Compound  Symmetry  System  Method  Remark  Result
TaPd5  Cmmm  -  HSE  -  softest optical mode frequency at q = 0 (negative if unstable) 90.11 cm-1
ordered Cd0.25Zn0.75Se  No. 115  (110) biaxial strain, ε = +1.5%  r²SCAN  -  softest optical mode frequency at q = 0 (negative if unstable) 44.79 cm-1
Al3Ni5  No. 229  -  MACE-MPA-0 (machine-learned potential)  -  softest optical mode frequency at q = 0 (negative if unstable) -25.57 cm-1
AlRbC2O6  No. 148  -  PET-OMat-S (machine-learned potential)  -  softest optical mode frequency at q = 0 (negative if unstable) 86.56 cm-1; isotropic average of the lattice thermal conductivity tensor at room temperature 3.556 W m-1 K-1; lattice contribution to the thermal conductivity normal to the c axis at room temperature 4.514 W m-1 K-1; c-axis lattice thermal conductivity at room temperature 1.639 W m-1 K-1; lattice thermal conductivity (κ_xx + κ_yy + κ_zz)/3 at room temperature with one isotope per element 3.573 W m-1 K-1
Sc2SbAsO6  No. 160  -  r²SCAN  -  softest optical mode frequency at q = 0 (negative if unstable) 75.98 cm-1
Mg3La3AlGa2Si3  C2  -  GGA-PBEsol  -  softest optical mode frequency at q = 0 (negative if unstable) 73.75 cm-1
ZnNiBa2As2  No. 187  -  PET-OMat-S (machine-learned potential)  -  softest optical mode frequency at q = 0 (negative if unstable) 59.55 cm-1
TiMg  P4/nmm  -  HSE  -  softest optical mode frequency at q = 0 (negative if unstable) 129.9 cm-1
AgSbSe  C2/m  on the lattice of AgSbTe  PET-OMat-S (machine-learned potential)  doubtful: a control may not isolate what it is meant to, or may not be quite as described  softest optical mode frequency at q = 0 (negative if unstable) 14.62 cm-1
Ti2InC  P63/mmc  -  GGA-PBEsol  -  softest optical mode frequency at q = 0 (negative if unstable) 67.45 cm-1
BiF3  No. 63  -  vdW-DF-C09  -  softest optical mode frequency at q = 0 (negative if unstable) 45.48 cm-1
InCoIrTi  No. 216  -  GGA-PBEsol  -  softest optical mode frequency at q = 0 (negative if unstable) 160.8 cm-1